Relaxed structures from a DFT study of an O vacancy in amorphous In2O3

They can include metastable forms and reference structures, such as a clean host or a free molecule. Learned potentials proposed many of the starting structures, and made any amorphous part.

A periodic cell (In72O107, charge +2), relaxed in r2SCAN:
179
Lattice="13.4489 0 0 0 13.4489 0 0 0 13.4489" pbc="T T T"
In 5.101 0.569 0.122
O 9.053 3.85 0.153
In 2.201 12.49 0.194
In 2.353 7.671 0.264
In 4.984 10.236 0.27
O 4.009 6.445 0.445
In 13.245 10.408 0.401
O 9.752 0.496 0.52
O 12.14 1.896 0.694
In 10.647 8.289 0.84
O 3.278 0.642 1.048
In 8.037 12.398 1.014
In 11.851 13.321 0.995
O 6.875 0.719 1.071
O 7.053 7.527 1.122
In 7.97 5.466 1.211
O 3.504 11.334 1.203
In 10.133 2.505 1.296
O 1.325 9.194 1.305
O 6.87 10.639 1.276
O 0.423 12.367 1.316
O 1.029 6.383 1.379
In 2.103 2.261 1.457
In 12.678 5.052 1.562
O 3.516 3.837 1.73
O 4.253 8.846 1.678
O 11.625 6.789 2.048
O 12.139 9.521 1.976
O 0.678 3.642 2.17
In 5.071 7.024 2.164
O 6.161 5.115 2.522
In 7.513 9.114 2.568
O 11.313 3.705 2.705
O 9.565 8.713 2.719
In 2.796 10.013 2.704
In 0.002 7.884 2.752
O 8.771 2.728 2.881
In 2.021 5.18 2.902
O 12.053 0.349 3.043
O 8.351 12.773 3.028
In 7.451 1.222 3.117
In 12.81 2.302 3.221
O 8.872 5.644 3.166
O 1.38 1.276 3.309
In 4.816 3.76 3.415
In 0.463 12.81 3.491
O 3.541 6.437 3.577
In 11.067 10.068 3.587
O 5.578 1.906 3.714
O 0.251 5.937 3.831
In 10.421 6.927 3.844
O 6.397 7.673 3.831
O 1.393 8.789 4.029
O 2.068 11.592 4.031
O 12.762 11.21 4.307
O 2.944 3.775 4.426
In 9.831 3.821 4.354
In 7.07 5.779 4.363
O 11.924 8.337 4.517
O 3.892 9.678 4.524
O 7.342 10.072 4.481
In 7.633 12.136 4.889
O 5.527 12.561 4.854
O 9.957 11.046 4.997
O 13.42 3.021 5.123
In 2.848 7.709 5.145
In 1.93 2.089 5.207
O 5.528 4.554 5.339
O 10.987 5.409 5.313
O 7.678 0.815 5.398
In 5.673 9.067 5.386
In 3.688 11.801 5.414
In 0.878 10.219 5.505
In 5.491 1.028 5.601
O 10.429 2.234 5.599
O 8.231 4.648 5.713
In 13.227 5.281 5.707
O 9.516 7.718 5.7
O 13.293 0.106 5.806
In 11.645 12.102 5.858
O 3.315 0.643 6.077
In 8.75 9.625 6.127
In 3.558 4.792 6.257
O 1.939 6.065 6.322
O 4.638 7.404 6.262
In 11.513 8.346 6.594
In 12.191 2.222 6.724
O 1.969 8.824 6.813
O 12.603 10.218 6.812
O 2.054 11.454 6.827
O 4.766 10.647 6.894
O 7.88 11.432 6.913
In 9.109 1.257 6.968
In 9.409 5.931 6.976
O 2.4 3.092 7.073
O 7.063 8.726 7.09
In 6.637 4.048 7.158
O 12.92 6.927 7.182
O 10.531 12.983 7.273
O 5.524 2.147 7.371
O 12.871 4.155 7.484
In 1.028 13.142 7.507
O 10.172 10.014 7.873
O 4.773 5.05 7.96
O 7.441 5.932 8.038
In 5.69 7.211 8.018
In 1.384 7.303 8.123
In 3.227 9.937 8.138
In 3.598 1.639 8.174
O 8.061 2.866 8.189
In 6.437 10.553 8.187
O 0.068 1.498 8.264
O 10.503 7.366 8.256
O 10.796 1.837 8.358
O 10.279 4.732 8.41
O 8.127 0.264 8.602
In 9.229 11.963 8.587
In 0.971 3.436 8.732
In 12.055 5.705 8.783
In 12.213 10.372 8.88
O 2.427 0.087 9.024
O 5.222 9.052 9.049
O 13.137 12.225 9.043
O 0.888 5.673 9.298
In 6.725 1.581 9.374
In 9.36 8.678 9.423
O 2.815 8.186 9.481
In 11.891 0.59 9.628
In 9.732 3.137 9.552
O 0.134 8.932 9.632
O 5.874 11.917 9.648
O 2.89 3.055 9.669
O 8.167 10.44 9.759
O 2.716 11.022 9.927
O 4.782 1.136 9.951
In 4.362 4.626 9.972
In 7.447 5.651 10.13
O 5.447 6.494 10.196
O 6.282 3.793 10.258
In 4.113 12.624 10.385
O 10.406 12.553 10.415
O 11.018 9.556 10.466
In 1.098 12.602 10.636
O 0.095 3.625 10.662
O 8.233 7.492 10.718
O 11.648 6.172 10.803
In 4.697 8.285 10.887
O 8.894 4.432 11.004
In 1.805 9.374 10.979
O 10.794 2.055 11.146
In 12.482 7.983 11.18
O 13.157 0.549 11.301
O 7.756 1.529 11.287
In 6.899 11.252 11.318
In 1.069 5.311 11.389
In 3.001 2.165 11.566
O 3.139 4.748 11.692
O 2.716 0.009 11.791
In 9.482 0.523 11.83
O 1.07 7.343 11.932
In 10.291 10.879 11.946
O 6.192 9.366 12.085
In 12.86 2.466 12.25
In 7.319 3.286 12.201
O 1.044 11.053 12.176
In 10.406 5.175 12.284
O 3.42 9.025 12.328
O 8.478 12.099 12.386
O 5.263 12.192 12.427
O 4.831 2.489 12.663
In 7.852 8.104 12.697
O 1.485 2.549 12.927
O 12.152 8.837 12.939
O 12.221 4.513 13.053
O 6.522 4.93 13.107
O 9.303 9.494 13.155
In 4.452 4.522 13.387
O 9.42 6.653 13.415
O 11.557 11.639 13.356

A periodic cell (In72O107, charge +2), relaxed in HSE06:
179
Lattice="13.4489 0 0 0 13.4489 0 0 0 13.4489" pbc="T T T"
In 5.093 0.586 0.108
O 9.044 3.859 0.157
In 2.322 7.639 0.241
In 2.217 12.473 0.177
In 5.019 10.242 0.286
In 13.263 10.386 0.402
O 9.745 0.497 0.508
O 3.962 6.42 0.499
O 12.113 1.878 0.656
In 10.669 8.282 0.849
O 3.27 0.626 1.035
In 8.015 12.416 1.021
In 11.857 13.318 0.966
O 6.843 0.712 1.092
O 7.068 7.525 1.111
In 7.965 5.48 1.208
O 3.498 11.3 1.176
In 10.144 2.515 1.282
O 1.357 9.17 1.299
O 6.909 10.63 1.269
O 0.438 12.349 1.289
O 1.006 6.37 1.396
In 2.117 2.248 1.473
In 12.674 5.036 1.563
O 3.521 3.818 1.745
O 4.345 8.879 1.717
O 12.167 9.51 1.99
O 11.633 6.776 2.067
O 0.683 3.632 2.178
In 5.065 7.024 2.172
O 6.154 5.128 2.534
In 7.522 9.106 2.569
O 11.331 3.679 2.712
O 9.577 8.71 2.714
In 2.82 9.994 2.695
In 0.011 7.861 2.765
O 8.809 2.697 2.888
In 2.02 5.177 2.907
O 12.101 0.348 3.002
O 8.307 12.772 3.04
In 7.457 1.23 3.123
In 12.828 2.294 3.236
O 8.871 5.641 3.158
O 1.388 1.265 3.329
In 4.82 3.774 3.427
In 0.482 12.786 3.437
O 3.52 6.455 3.567
In 11.099 10.043 3.599
O 5.607 1.94 3.733
In 10.416 6.925 3.844
O 6.412 7.67 3.828
O 0.274 5.927 3.862
O 1.392 8.794 4.026
O 2.076 11.584 4.009
O 12.772 11.232 4.323
O 2.958 3.785 4.439
In 9.841 3.812 4.355
In 7.077 5.779 4.353
O 11.928 8.317 4.525
O 3.89 9.68 4.53
O 7.333 10.073 4.475
In 7.578 12.134 4.893
O 5.492 12.574 4.875
O 9.986 10.995 5
O 13.428 2.997 5.136
In 2.843 7.714 5.143
In 1.946 2.108 5.212
O 5.529 4.583 5.342
O 10.98 5.41 5.301
O 7.662 0.8 5.403
In 5.668 9.058 5.37
In 3.669 11.795 5.417
In 0.871 10.223 5.496
In 5.482 1.042 5.599
O 10.422 2.254 5.626
O 8.233 4.669 5.708
In 13.209 5.267 5.715
O 9.527 7.73 5.707
O 13.205 0.124 5.894
In 11.63 12.082 5.877
O 3.312 0.673 6.077
In 8.743 9.63 6.125
In 3.564 4.794 6.272
O 1.961 6.075 6.327
O 4.629 7.419 6.259
In 11.512 8.344 6.596
In 12.196 2.184 6.729
O 1.954 8.838 6.8
O 12.595 10.204 6.822
O 2.022 11.477 6.804
O 4.737 10.652 6.907
O 7.855 11.417 6.906
In 9.101 1.242 6.959
In 9.41 5.941 6.971
O 2.403 3.104 7.088
In 6.642 4.055 7.143
O 7.046 8.73 7.064
O 12.914 6.922 7.184
O 10.456 12.964 7.231
O 5.516 2.18 7.343
O 12.866 4.146 7.485
In 0.996 13.144 7.532
O 10.169 10.032 7.898
O 4.78 5.053 7.965
O 7.44 5.938 8.029
In 5.685 7.206 8
In 1.394 7.297 8.09
In 3.207 9.939 8.128
In 3.6 1.643 8.167
O 8.06 2.87 8.184
In 6.418 10.536 8.179
O 0.063 1.513 8.301
O 10.494 7.385 8.253
O 10.792 1.811 8.354
O 10.282 4.752 8.406
O 8.106 0.265 8.594
In 9.202 11.969 8.585
In 0.969 3.43 8.732
In 12.055 5.716 8.776
In 12.206 10.372 8.89
O 2.414 0.095 9.017
O 5.223 9.022 9.036
O 13.114 12.228 9.067
O 0.897 5.671 9.258
In 6.74 1.597 9.371
O 2.793 8.203 9.448
In 9.375 8.701 9.441
In 9.742 3.146 9.52
In 11.88 0.608 9.661
O 2.903 3.048 9.686
O 0.12 8.958 9.669
O 5.836 11.851 9.665
O 8.158 10.448 9.756
O 4.81 1.104 9.878
O 2.707 11.029 9.909
In 4.398 4.607 9.975
In 7.461 5.677 10.109
O 5.459 6.496 10.194
O 6.312 3.812 10.266
In 4.101 12.632 10.359
O 10.382 12.575 10.428
O 11.017 9.578 10.492
In 1.085 12.607 10.642
O 0.16 3.645 10.693
O 8.245 7.504 10.725
O 11.661 6.183 10.795
In 4.719 8.287 10.877
O 8.911 4.456 10.983
In 1.821 9.381 10.965
O 10.776 2.06 11.12
In 12.483 7.99 11.19
O 13.165 0.574 11.301
O 7.747 1.551 11.297
In 1.149 5.342 11.318
In 6.89 11.256 11.321
In 2.945 2.16 11.574
O 3.178 4.788 11.676
O 2.714 0.003 11.773
In 9.462 0.538 11.829
O 1.076 7.327 11.917
In 10.281 10.911 11.954
O 6.198 9.371 12.091
In 7.376 3.328 12.185
O 1.054 11.049 12.17
In 12.867 2.494 12.256
In 10.402 5.2 12.275
O 3.419 8.974 12.306
O 8.463 12.102 12.394
O 5.271 12.207 12.436
O 4.751 2.478 12.651
In 7.875 8.126 12.702
O 1.474 2.533 12.959
O 12.2 8.785 12.974
O 12.144 4.477 13.091
O 6.503 4.886 13.146
O 9.347 9.481 13.14
In 4.44 4.512 13.396
O 9.428 6.658 13.416
O 11.579 11.625 13.352

A periodic cell (In72O107, charge +2), relaxed in r2SCAN:
179
Lattice="13.4489 0 0 0 13.4489 0 0 0 13.4489" pbc="T T T"
In 5.083 0.557 0.095
O 9.048 3.843 0.112
In 4.971 10.218 0.248
In 2.215 12.49 0.215
In 2.353 7.679 0.25
O 4.007 6.442 0.425
In 13.24 10.409 0.394
O 9.743 0.5 0.526
O 12.131 1.894 0.654
In 10.642 8.294 0.833
O 6.866 0.71 1.029
In 8.011 12.374 1.006
In 11.85 13.326 0.98
O 3.289 0.637 1.077
O 7.052 7.516 1.108
In 7.97 5.453 1.19
O 3.527 11.335 1.212
In 10.137 2.511 1.261
O 1.313 9.192 1.298
O 6.841 10.622 1.275
O 0.424 12.365 1.311
In 2.1 2.256 1.446
O 1.019 6.385 1.359
In 12.674 5.051 1.531
O 3.505 3.841 1.709
O 4.222 8.827 1.653
O 11.618 6.788 2.033
O 12.134 9.513 1.972
In 5.07 7.02 2.146
O 0.675 3.639 2.152
O 6.166 5.117 2.507
In 7.515 9.107 2.55
O 11.314 3.701 2.673
In 13.44 7.88 2.75
O 9.569 8.74 2.724
In 2.789 10.009 2.692
O 8.762 2.732 2.839
In 2.012 5.184 2.88
O 12.056 0.356 3.024
O 8.327 12.777 3.013
In 7.433 1.231 3.06
O 8.873 5.638 3.145
In 12.811 2.302 3.204
O 1.372 1.265 3.307
In 4.805 3.78 3.395
In 0.451 12.798 3.469
O 3.54 6.431 3.559
In 11.076 10.089 3.6
O 5.563 1.918 3.666
O 0.242 5.932 3.815
In 10.415 6.928 3.839
O 6.398 7.676 3.815
O 1.392 8.779 4.018
O 2.064 11.591 4.017
In 9.833 3.82 4.301
O 12.772 11.212 4.316
O 2.935 3.783 4.409
In 7.081 5.781 4.351
O 11.89 8.34 4.531
O 3.892 9.681 4.507
O 7.353 10.079 4.467
O 5.533 12.561 4.838
In 7.636 12.146 4.882
O 9.979 11.119 5.024
O 13.413 3.001 5.11
In 2.849 7.702 5.134
In 1.934 2.098 5.189
O 7.654 0.846 5.347
O 5.511 4.574 5.319
O 10.989 5.377 5.287
In 5.667 9.067 5.365
In 3.687 11.806 5.394
In 5.459 1.041 5.547
In 0.888 10.202 5.503
O 10.422 2.214 5.556
O 8.217 4.588 5.689
In 13.228 5.273 5.698
O 9.458 7.643 5.672
O 13.197 0.11 5.887
In 11.679 12.033 5.946
O 3.315 0.647 6.041
In 8.739 9.587 6.087
In 3.539 4.806 6.242
O 4.641 7.395 6.243
O 1.922 6.075 6.306
In 11.466 8.308 6.625
In 12.194 2.19 6.716
O 2 8.827 6.804
O 12.636 10.138 6.794
O 2.059 11.466 6.808
In 8.971 1.473 6.89
O 4.772 10.665 6.878
O 7.933 11.444 6.904
In 9.418 5.846 6.959
O 2.409 3.087 7.059
In 6.587 4.075 7.144
O 7.035 8.74 7.064
O 12.905 6.906 7.173
O 5.542 2.141 7.332
O 12.898 4.123 7.465
In 1.047 13.14 7.542
O 10.122 9.78 7.737
O 4.753 5.053 7.948
O 11.097 12.374 7.896
O 7.436 5.929 8.011
In 5.687 7.228 8.004
In 1.35 7.337 8.12
In 3.235 9.956 8.134
O 10.719 1.641 8.241
In 3.625 1.651 8.159
O 8.031 2.918 8.199
In 6.446 10.568 8.161
O 0.057 1.487 8.294
O 10.345 4.574 8.322
O 10.478 7.213 8.273
O 8.164 0.298 8.464
In 9.196 11.973 8.629
In 0.981 3.423 8.729
In 12.053 5.658 8.774
In 12.16 10.499 8.811
O 2.492 0.101 9.016
O 5.227 9.075 9.039
O 13.37 12.159 9.128
In 6.743 1.561 9.348
O 0.897 5.678 9.276
In 9.356 8.62 9.372
In 9.776 3.049 9.534
O 2.808 8.197 9.475
In 11.893 0.429 9.559
O 0.122 8.995 9.6
O 5.962 11.975 9.624
O 2.905 3.056 9.653
O 8.182 10.418 9.722
O 4.819 1.151 9.935
O 2.811 11.02 9.947
In 4.349 4.646 9.967
In 7.447 5.633 10.103
O 6.269 3.803 10.25
O 5.444 6.506 10.17
O 10.986 9.588 10.38
In 4.168 12.636 10.369
O 10.364 12.535 10.507
O 0.103 3.638 10.651
O 8.235 7.469 10.701
In 1.168 12.64 10.698
O 11.688 6.178 10.795
O 8.923 4.418 10.945
In 4.676 8.293 10.863
In 1.794 9.403 10.958
O 10.818 2.017 11.085
In 12.462 8.036 11.116
O 7.813 1.542 11.221
O 13.134 0.527 11.281
In 6.916 11.225 11.31
In 1.035 5.349 11.372
In 2.999 2.196 11.56
O 3.116 4.739 11.686
O 2.786 0.031 11.814
In 9.498 0.51 11.857
O 1.043 7.376 11.924
In 10.303 10.84 11.956
O 6.189 9.35 12.064
In 12.853 2.442 12.202
In 7.33 3.286 12.162
In 10.408 5.183 12.245
O 1.087 11.069 12.21
O 3.412 9.027 12.317
O 8.463 12.079 12.404
O 5.274 12.176 12.405
O 4.835 2.489 12.652
In 7.843 8.08 12.676
O 1.471 2.505 12.918
O 12.084 8.908 12.871
O 12.206 4.5 13.032
O 6.527 4.926 13.081
O 9.275 9.481 13.158
In 4.456 4.522 13.37
O 9.423 6.646 13.399
O 11.541 11.632 13.379

A periodic cell (In72O107, charge +2), relaxed in HSE06:
179
Lattice="13.4489 0 0 0 13.4489 0 0 0 13.4489" pbc="T T T"
In 5.07 0.574 0.076
O 9.043 3.856 0.121
In 2.333 7.655 0.236
In 2.231 12.469 0.194
In 4.994 10.213 0.256
In 13.255 10.387 0.394
O 9.735 0.502 0.516
O 3.962 6.409 0.474
O 12.103 1.874 0.614
In 10.664 8.292 0.846
In 7.977 12.386 1.012
In 11.852 13.321 0.951
O 3.275 0.621 1.056
O 6.827 0.699 1.052
O 7.062 7.517 1.096
In 10.149 2.521 1.247
In 7.964 5.47 1.188
O 3.522 11.303 1.185
O 1.338 9.173 1.292
O 6.867 10.605 1.269
O 0.438 12.347 1.28
O 1 6.376 1.378
In 2.107 2.243 1.458
In 12.67 5.038 1.53
O 3.51 3.819 1.726
O 4.277 8.84 1.669
O 12.158 9.508 1.991
O 11.625 6.778 2.054
O 0.677 3.632 2.161
In 5.062 7.017 2.151
O 6.159 5.13 2.52
In 7.526 9.098 2.553
O 11.332 3.675 2.679
O 9.58 8.743 2.72
In 2.808 9.992 2.683
O 8.8 2.699 2.844
In 0 7.86 2.762
In 2.01 5.181 2.884
O 12.104 0.352 2.981
O 8.282 12.772 3.02
In 7.439 1.236 3.064
O 8.872 5.637 3.138
In 12.828 2.292 3.218
O 1.379 1.253 3.323
In 4.807 3.792 3.407
In 0.472 12.771 3.413
O 3.521 6.444 3.552
In 11.107 10.071 3.618
O 5.597 1.952 3.689
O 0.265 5.926 3.848
In 10.411 6.929 3.842
O 6.409 7.674 3.808
O 1.391 8.783 4.019
O 2.077 11.584 3.991
In 9.841 3.815 4.297
In 7.085 5.783 4.342
O 12.787 11.232 4.338
O 2.946 3.791 4.421
O 11.887 8.327 4.545
O 3.893 9.681 4.507
O 7.352 10.078 4.466
In 7.594 12.142 4.886
O 5.508 12.571 4.859
O 10.008 11.086 5.034
O 13.419 2.972 5.123
In 2.846 7.706 5.13
In 1.947 2.113 5.192
O 5.509 4.604 5.319
O 10.983 5.376 5.275
In 5.664 9.061 5.35
O 7.649 0.829 5.357
In 3.673 11.801 5.393
In 5.456 1.05 5.545
In 0.885 10.205 5.498
O 10.409 2.239 5.582
O 8.216 4.608 5.683
In 13.212 5.268 5.707
O 9.461 7.646 5.674
O 13.112 0.115 5.976
O 3.319 0.676 6.034
In 11.674 12.001 5.982
In 8.734 9.588 6.089
O 4.633 7.411 6.239
In 3.541 4.805 6.255
O 1.943 6.084 6.312
In 11.458 8.308 6.633
In 12.193 2.168 6.724
O 1.993 8.84 6.794
O 12.639 10.127 6.812
O 2.035 11.49 6.783
In 8.96 1.477 6.888
O 4.751 10.672 6.886
O 7.924 11.438 6.903
In 9.421 5.851 6.952
O 7.017 8.749 7.039
O 2.409 3.096 7.071
In 6.588 4.084 7.127
O 12.901 6.908 7.175
O 5.536 2.173 7.302
O 12.894 4.121 7.464
In 1.02 13.142 7.564
O 10.116 9.75 7.732
O 11.077 12.325 7.936
O 4.758 5.052 7.951
O 7.432 5.935 8
In 5.682 7.226 7.986
In 3.628 1.654 8.149
In 1.363 7.33 8.088
In 3.224 9.958 8.124
In 6.433 10.554 8.15
O 10.71 1.626 8.238
O 8.032 2.925 8.192
O 0.05 1.504 8.32
O 10.348 4.589 8.32
O 10.47 7.211 8.275
O 8.154 0.305 8.459
In 9.17 11.983 8.637
In 0.979 3.416 8.728
In 12.049 5.674 8.767
In 12.161 10.498 8.827
O 2.483 0.111 9.001
O 5.228 9.051 9.022
O 13.356 12.166 9.145
O 0.9 5.679 9.241
In 6.76 1.584 9.348
O 2.791 8.211 9.447
In 9.377 8.633 9.387
In 9.787 3.062 9.513
In 11.873 0.432 9.569
O 0.111 9.019 9.642
O 5.93 11.916 9.633
O 2.917 3.048 9.666
O 8.185 10.429 9.72
O 4.85 1.119 9.86
O 2.812 11.024 9.928
In 4.385 4.624 9.967
In 7.459 5.661 10.079
O 5.452 6.508 10.159
O 6.301 3.824 10.258
In 4.156 12.644 10.345
O 10.987 9.61 10.404
O 10.336 12.565 10.53
O 0.174 3.655 10.683
O 8.242 7.485 10.705
In 1.149 12.648 10.704
O 11.691 6.194 10.786
In 4.691 8.295 10.846
O 8.935 4.449 10.931
In 1.812 9.412 10.944
O 10.798 2.031 11.063
In 12.47 8.039 11.132
O 7.802 1.566 11.236
O 13.128 0.552 11.267
In 1.12 5.377 11.305
In 6.903 11.23 11.309
In 2.933 2.198 11.568
O 3.154 4.771 11.667
O 2.773 0.03 11.789
In 9.479 0.533 11.862
O 1.061 7.358 11.913
In 10.283 10.879 11.959
In 7.392 3.334 12.147
O 6.195 9.355 12.065
In 12.848 2.465 12.197
In 10.405 5.213 12.241
O 1.097 11.066 12.202
O 3.417 8.985 12.295
O 8.438 12.082 12.413
O 5.269 12.193 12.403
O 4.746 2.476 12.638
In 7.866 8.106 12.681
O 1.449 2.491 12.948
O 12.14 8.844 12.914
O 12.132 4.468 13.066
O 6.507 4.878 13.125
O 9.321 9.472 13.141
In 4.443 4.505 13.379
O 9.426 6.656 13.402
O 11.563 11.616 13.369
